Q: What does r2SCAN with half a core hole give for an O atom (neighbours Ga at 1.86 Å (which has 4 O), Ga at 1.89 Å (4 O), In at 2.17 Å (4 O); 2.4 Å from the defect) at an O vacancy (charge 0; the missing O was bonded to 2 In and 1 Ga; nearest metals In at 1.4 Å, In at 2.3 Å, Ga at 2.4 Å, In at 3.1 Å and Zn at 3.2 Å) in amorphous InGaZnO4 (cooled at 3 K/ps) (1 eV broadening, energy scale calibrated to ZnO's measured peak) (remark: such values missed their lab check; a learned potential made the glass)?
A: The onset of the O K-edge absorption (where the cross-section reaches 0.25 Mb) is 531.64 eV, the centroid of the O K-edge absorption (over 528 to 548 eV) is 538.92 eV, the peak energy of the O K-edge absorption (1st of 3 peaks) is 535.7 eV, the peak energy of the O K-edge absorption (2nd of 3 peaks) is 538.9 eV and the peak energy of the O K-edge absorption (3rd of 3 peaks) is 545.1 eV.

Q: What does LAK with a full core hole on r2SCAN geometries give for an O atom (neighbours Ga at 1.78 Å (which has 4 O), In at 2.04 Å (5 O), In at 2.13 Å (5 O)) in amorphous In-Ga-Zn oxide (In:Ga:Zn = 1:3:2) (defect-free, quenched sample 8, 1 eV broadening, energy scale calibrated to ZnO's measured peak) (remark: such values missed their lab check; a learned potential made the glass)?
A: The onset of the O K-edge absorption (where the cross-section reaches 0.25 Mb) is 531.91 eV, the centroid of the O K-edge absorption (over 528 to 548 eV) is 538.76 eV, the peak energy of the O K-edge absorption (1st of 3 peaks) is 533.6 eV, the peak energy of the O K-edge absorption (2nd of 3 peaks) is 535.7 eV and the peak energy of the O K-edge absorption (3rd of 3 peaks) is 538.0 eV.